r²SCAN gives a V_Si–H complex near the interface of Si₃N₄ on Si(001) (located in Si, interface 1 at a distance of 3.8 Å) (remark: one site in one model; the defect moves or rebonds away from this site; includes a wider rearrangement of the stack; the carrier is trapped on other atoms nearby; the passivant doesn't stay bonded at the defect; not checked against measurements) an E_bind (isolated H atom reference, E_F = E_VBM(Si), > 0 if bound) of 2.99 eV.
r²SCAN predicts that C substituting for O, with H added, near the a-Al₂O₃/a-InGaZn₄O₇ interface (6.6 Å from interface 1 on the amorphous InGaZn₄O₇ side) (remark: one site in one model; includes a wider rearrangement of the stack; an unsure charge correction; not checked against measurements) has a binding energy E_b referenced to an isolated H atom, positive for a bound state, with the defect charge unchanged at +4 of 1.73 eV.
r²SCAN predicts that N on O's site with added H near the interface of amorphous SiO2 on amorphous InGaZnO4 (1.3 Å into the amorphous InGaZnO4 from interface 1) (remark: one site in one model; the passivant doesn't stay bonded at the defect; its depth differs with its charge; not checked against measurements) has a binding energy E_b referenced to an isolated H atom, positive for a bound state, with the defect charge unchanged at +1 of 5.00 eV.
HISS gives a Si vacancy with added H near the interface of Si4O5N2 on Si(001) (1.0 Å into the Si from interface 1) (remark: one site in one model; a nearby site is lower; a lower state of another sort isn't counted; the defect moves or rebonds away from this site; not checked against measurements) a binding energy E_b referenced to an isolated H atom, positive for a bound state, with the defect charge unchanged at -1 of 3.73 eV.
HISS gives the nitrogen-vacancy–hydrogen complex near the interface of Si₃N₄-capped polar GaN (a-Si₃N₄/GaN(0001) Ga-face, interface 1, 1.2 Å into the a-Si₃N₄) (remark: one site in one model; the passivant doesn't stay bonded at the defect; not checked against measurements) a binding energy E_b referenced to an isolated H atom, positive for a bound state, with the defect charge unchanged at +2 of 3.98 eV, an E_b vs. free H atom (E_F = E_V of GaN, positive when bound) of 2.38 eV and a binding energy relative to an isolated H atom with the Fermi level at midgap of GaN (positive = bound) of 2.87 eV.
HISS gives Mg on Ga's site with added H near the interface of Al2O3 on GaN(0001) (d = 3.5 Å into GaN, interface 1: Ga-polar GaN(0001)/Al₂O₃) (remark: one site in one model; its depth differs with its charge; not checked against measurements) a binding energy E_b referenced to an isolated H atom, positive for a bound state, with the defect charge unchanged at 0 of 4.29 eV, an E_b vs. free H atom (E_F = E_V of GaN, positive when bound) of 3.29 eV, a binding energy relative to an isolated H atom with the Fermi level at midgap of GaN (positive = bound) of 2.92 eV and a binding energy with respect to free atomic hydrogen for a Fermi level at the GaN conduction-band edge (positive means favourable) of 0.89 eV.
r²SCAN gives C on O's site with added H near the interface of amorphous Al2O3 on amorphous In3GaZn2O8 (2.3 Å into the amorphous In3GaZn2O8 from interface 1) (remark: one site in one model; a nearby site is lower; a lower state of another sort isn't counted; includes a wider rearrangement of the stack; its depth differs with its charge; not checked against measurements) a binding energy E_b referenced to an isolated H atom, positive for a bound state, with the defect charge unchanged at +4 of 1.56 eV.
HISS predicts that a Ga vacancy with added H near the interface of SiO2 on the polar faces of GaN (3.3 Å into the GaN from interface 1, the Ga face, (0001), of GaN against SiO2) (remark: one site in one model; the defect moves or rebonds away from this site; not checked against measurements) has a binding energy E_b referenced to an isolated H atom, positive for a bound state, with the defect charge unchanged at +3 of 3.82 eV and a binding energy E_b referenced to an isolated H atom, positive for a bound state, with the defect charge unchanged at +2 of 3.50 eV.